Calculated properties

r²SCAN run on orthorhombic Mg2SnO4 (Cmmm), (110) slab (remark: may be polar) finished: E_surf = 2.81 J m⁻²
GGA-PBEsol run on hexagonal Ti3Co3BeB2 (P-62m), (30-31) slab, non-spin-polarized finished: E_surf = 3.28 J m⁻²